First-principles data

r2SCAN shifted to the HSE06 gap gives Na₃PoF (No. 221) a linear absorption coefficient (direct transitions, 589 nm) of 0.00 per μm and a photovoltaic efficiency limit of a 0.5 μm film from direct optical transitions of 9.4 %.